interstitial hydrogen near the interface between amorphous Al<sub>2</sub>O<sub>3</sub> and bixbyite In<sub>2</sub>O<sub>3</sub>(001), 4.9 Å deep in the amorphous Al<sub>2</sub>O<sub>3</sub> measured from interface #2, number of bonds: 1 to O for charge +1 e, 2 to Al for charge -1 e by DFT-r2SCAN (remark: one site in one model; one charge is only metastable; the same calculation in HSE06 missed its lab check) -> ε(+1/0) − E<sub>VBM</sub> of bixbyite In<sub>2</sub>O<sub>3</sub> 4.45 eV